Within PBEsol, monoclinic Ti3Hf2N5 in C2/m ((001) plane strained biaxially by -0.8%) is found to have a cell volume per atom of 10 Å^3/atom.

Within PBEsol, tetragonal TiSnPb2O6 in P4mm is found to have a cell volume per atom of 13 Å^3/atom.